Calculations on FeC4N3 [P-1] with r²SCAN+rVV10 yield an E$_{coh}$ of 5.78 eV/atom.
With PBE, we obtain for Li10Be2O7 [P-1] an E$_{coh}$ of 4.38 eV/atom.
As measured, Hg2Cl2 (I4/mmm) has a cohesive energy of 631.21 kJ/mol (enthalpy of atomisation at 298 K). With r²SCAN+rVV10, we obtain for HgCl [P2$_1$/c] an E$_{coh}$ of 1.75 eV/atom.
With r2SCAN, we obtain for MnCoIrP [C2/m] an E$_{coh}$ of 4.89 eV/atom.
Calculations on Ta$_2$Fe$_5$Al [I4$_1$/amd] with r2SCAN yield an E$_{coh}$ of 5.43 eV/atom.
With r2SCAN, we obtain for NaMnF$_3$ [R3] an E$_{coh}$ of 4.31 eV/atom.
Calculations on Ca$_2$LaCu$_6$ [P6/mmm] with r2SCAN yield an E$_{coh}$ of 3.61 eV/atom and a density of states at the Fermi level of 0.592 per eV per atom.
Calculations on MnVO$_3$ [Pna2$_1$] with r2SCAN yield an E$_{coh}$ of 5.62 eV/atom and a density of states at the Fermi level of 0.154 per eV per atom.
With r2SCAN, we obtain for BaSr$_2$Bi$_2$ [P$\bar{3}$m1] an E$_{coh}$ of 3.18 eV/atom.
Calculations on CrVS$_4$ [P2/m] with r²SCAN+rVV10 yield an E$_{coh}$ of 4.40 eV/atom.
Calculations on MnIr [Pm-3m] with r2SCAN yield an E$_{coh}$ of 5.56 eV/atom.
With r2SCAN, we obtain for Ir$_2$NbAl [Fm$\bar{3}$m] an E$_{coh}$ of 6.67 eV/atom.
Calculations on Rh$_2$SbTe$_2$ [C2/m] with r²SCAN+rVV10 yield an E$_{coh}$ of 4.34 eV/atom and a density of states at the Fermi level of 0.34 per eV per atom.
With r2SCAN, we obtain for Na$_3$AgBi$_2$O$_6$ [C2] an E$_{coh}$ of 3.59 eV/atom.
Calculations on HB3O5 [P21] with r2SCAN yield an E$_{coh}$ of 6.11 eV/atom.
Calculations on La$_2$Hf$_2$Ta$_2$N$_5$ [R$\bar{3}$m] with r2SCAN yield an E$_{coh}$ of 7.00 eV/atom and a density of states at the Fermi level of 0.292 per eV per atom.
Calculations on Ti2Ge3O10 [Cm] with r2SCAN yield an E$_{coh}$ of 5.69 eV/atom.